Simulation summary

crystal  symmetry  case  functional  remark  result
olivine-type Cd2GeO4  No. 62  -  r2SCAN  -  energy of formation -1.57 eV/atom
Cu2CdGeTeS3  No. 8  -  HSE06 with spin-orbit coupling  -  excess of the least direct gap over the band gap by HSE06 with spin-orbit coupling 0.00 eV; narrowing of HSE06's band gap by spin-orbit coupling 0.05 eV
Rb5Sb2P2  No. 12  -  r2SCAN  -  energy of formation -0.54 eV/atom
La3MnFeS7  P63  -  Boltzmann equation in r²SCAN  without scattering by spins  ratio of the lattice thermal conductivity in r2SCAN at 300 K in the best direction to that in the worst 1.35; lattice thermal conductivity in r2SCAN at 300 K in the worst direction 1.48 W/(m K); mean lattice thermal conductivity at 300 K by the Boltzmann equation in r2SCAN 1.66 W/(m K)
Tm5URu6  No. 71  -  r2SCAN  -  density 12.61 g/cm³; energy above competing phases -92 meV/atom; states at Fermi level 0.45 per eV per atom
CuMnVO4  No. 63  gap: HSE06, wavelength: 589, thickness: 500  r²SCAN+U  -  calculated Kane energy of the transition across the least direct gap 0.07 eV
ordered Ta0.75Nb0.25  No. 225  -  r²SCAN+rVV10  -  bulk modulus 200 GPa
double perovskite La2MgTiO6  -  -  DD-RSH-CAM with spin-orbit coupling  -  calculated excess of the least direct gap over the band gap by DD-RSH-CAM 0.00 eV